First-principles data

## TaHfMoS6 (space group P3m1)
mBEEF results
density of states within about 0.2 eV of the Fermi level: 0.336 states/eV per atom